Formula; Space group; Functional; Calculated E_g^dir − E_g (DD-RSH-CAM) [eV]
rhombohedral Bi6 O8 S1; R-3, rhombohedral; DD-RSH-CAM with spin-orbit coupling; 0.32
Ge7Si; R3m; DD-RSH-CAM with spin-orbit coupling; 0.02
MgHgSi2O6; C2/c; DD-RSH-CAM with spin-orbit coupling; 0.18
rhombohedral ordered Cd0.75Zn0.25O; R-3m, rhombohedral; DD-RSH-CAM with spin-orbit coupling; 0.09
orthorhombic Cs2 Pd3 Te4; Fmmm, orthorhombic; DD-RSH-CAM with spin-orbit coupling; 0.24
cubic ordered CsBa0.5Ca0.5H3; Fm-3m, cubic; DD-RSH-CAM with spin-orbit coupling; 0.00
Mg3WO6; R-3; DD-RSH-CAM with spin-orbit coupling; 0.12
hexagonal ordered WTe0.5Se1.5; P-6m2, hexagonal; DD-RSH-CAM with spin-orbit coupling; 0.00